Computed values

* bare, unpassivated (001) surface of the monoclinic polymorph of HfO2, Co atom (bonded to 7 C, and to 2 Hf of the surface) of intact adsorbed CoCp(CO)2, coverage 0.95 per nm²: r2SCAN ΔSCF on r2SCAN+rVV10 geometries (remark: not checked against measurements; the surface is metastable, as it has a lower form; a bond of the surface opens; less sure for a transition metal in a compound) Co 2p3/2 XPS binding-energy shift relative to the Co with 7 C neighbours in gas-phase CoCp(CO)2 -1.31 eV, initial-state part of the Co 2p3/2 shift (relative to Co bonded to 7 C in gaseous CoCp(CO)2) 0.34 eV, final-state (screening) part of the Co 2p3/2 shift (relative to Co bonded to 7 C in gaseous CoCp(CO)2) -1.65 eV
* argutite (GeO2), nitrogen–nitrogen defect pair (N_O–N_O), charge -1, spin 1/2, about C1 symmetry, nucleus: Ge with 2 N at 1.83 to 1.91 Å and 4 O at 1.89 to 2.00 Å, 1.91 Å from the atom with the most spin: r2SCAN on HSE06 geometries ⁷³Ge quadrupolar coupling constant -32.5 MHz, spin density integrated over the atom's Voronoi cell -0.011 electrons